First-principles data

Ni2Al5 (R-3m), (11-20) surface, 5.6 Å film; revPBE; electron work function: 3.96 eV